Calculated properties

Crystal & System & Method & Remark & Result \\
\hline
a-SiO$_2$ with a low mass density & one Xe atom, at one cell's bottleneck, in a ring of 8 Si and 8 O atoms, centred 2.7 Å from the nearest atom of the undisturbed glass, closest contact Xe to O 3.03 Å & r2SCAN+rVV10 & not checked against measurements; the glass is a bond-switching model & permeation energy barrier ΔE$_{perm}$ (top of the easiest pathway through the glass, with the free gas as zero) 0.40 eV; diffusion activation energy E$_D$ (maximum along the most favourable pathway through the glass, measured from the most stable site) 0.80 eV; ZPE correction to the activation energy of permeation 0.01 eV \\
methyl-terminated OSG (SiCOH) with Me/Si ≈ 0.67 (Si$_{27}$C$_{18}$O$_{45}$H$_{54}$ cell) & one Kr atom, at one cell's bottleneck, centred 2.53 Å from the nearest atom of the undisturbed glass, closest contact Kr to H 2.77 Å & rev-vdW-DF2 on r2SCAN+rVV10 geometries & not checked against measurements; the glass is a bond-switching model & permeation energy barrier ΔE$_{perm}$ (top of the easiest pathway through the glass, with the free gas as zero) 0.26 eV; diffusion activation energy E$_D$ (maximum along the most favourable pathway through the glass, measured from the most stable site) 0.50 eV \\
a-Si$_4$O$_5$N$_2$ & one N2 molecule, at one cell's bottleneck, in a ring of 7 Si, 3 N and 4 O atoms, centred 2.13 Å from the nearest atom of the undisturbed glass, closest contact N to O 2.53 Å & rev-vdW-DF2 on r2SCAN+rVV10 geometries & not checked against measurements; a learned potential made the glass & permeation energy barrier ΔE$_{perm}$ (top of the easiest pathway through the glass, with the free gas as zero) 1.29 eV; diffusion activation energy E$_D$ (maximum along the most favourable pathway through the glass, measured from the most stable site) 1.31 eV \\
organosilicate glass (SiCOH) with 25% of its bridges as Si-CH$_2$-Si (Si$_{32}$C$_{16}$O$_{48}$H$_{32}$ model) & one CO2 molecule, at one cell's bottleneck, in a ring of 7 Si and 7 O atoms, centred 2.45 Å from the nearest atom of the undisturbed glass, closest contact O to H 2.58 Å & PBE0-D3(BJ) on r2SCAN+rVV10 geometries & not checked against measurements; the glass is a bond-switching model & permeation energy barrier ΔE$_{perm}$ (top of the easiest pathway through the glass, with the free gas as zero) 0.20 eV; diffusion activation energy E$_D$ (maximum along the most favourable pathway through the glass, measured from the most stable site) 0.59 eV \\
Si$_{42}$C$_{10}$O$_{64}$ model of amorphous silicon oxycarbide containing 9 at.% carbon and no hydrogen & one Ar atom, at one cell's bottleneck, in a ring of 12 Si, 1 C and 11 O atoms, centred 2.79 Å from the nearest atom of the undisturbed glass, closest contact Ar to O 2.88 Å & r2SCAN+rVV10 & not checked against measurements; the glass is a bond-switching model; the top is approximate, as no saddle converged & permeation energy barrier ΔE$_{perm}$ (top of the easiest pathway through the glass, with the free gas as zero) -0.03 eV; diffusion activation energy E$_D$ (maximum along the most favourable pathway through the glass, measured from the most stable site) 0.22 eV; ZPE correction to the activation energy of permeation 0.01 eV \\
P-doped silica glass (PSG, atomic P/Si = 1/8, Si$_{32}$P$_4$O$_{74}$ supercell) & one Ar atom & rev-vdW-DF2 on r2SCAN+rVV10 geometries & not checked against measurements; the glass is a bond-switching model & gas permeation barrier, taken as the maximum insertion energy along the easiest path through the glass with respect to the free gas (median of 5 supercells) 1.20 eV; median percolation barrier for diffusion through 5 glass cells, each measured from its deepest site 1.41 eV \\